Simulation summary

Compound, Space group, System, Method, Result
LiZn2GeO4, I-42m, -, r2SCAN meta-GGA, calculated density 4.80 g/cm^3; energy above the lowest-energy combination of other phases 189 meV per atom; cohesive energy E_c 4.07 eV/atom; electronic DOS g(E_F) 0.14 per eV per atom
Ti-Nb-Ru compound TiNbRu2, Pm-3m, (110) surface, r2SCAN meta-GGA, surface energy γ 2.26 J/m^2
LaC6O, P-3m1, -, r2SCAN meta-GGA, magnetization M 0.00 Bohr magnetons per atom
rubidium cerium copper selenide RbCeCuSe3, Cmcm, (130) surface, r2SCAN+rVV10, surface energy γ 0.50 J/m^2